TASK gives an In vacancy with added H near the interface of amorphous HfO2 on amorphous In2O3 (0.8 Å into the amorphous In2O3 from interface 1) (remark: one site in one model; one charge is only metastable; the glass itself may hold the carrier; includes a wider rearrangement of the stack; involves a charge at which the stack's own anions bond to each other; the same calculation in HSE06 missed its lab check) a transition level above valence band of amorphous In2O3 (+3/+2) of -0.13 eV.